Calculated properties

Q: What does RPBE//rev-vdW-DF2 give for the reaction Mo((CH3)3CN)2(N(CH3)2)2* → Mo((CH3)3CN)2(N(CH3)2)* + N(CH3)2* on Si-terminated hexagonal MoSi2(10-11)?
A: The transition-state energy referenced to the vapour-phase reactant is 0.90 eV.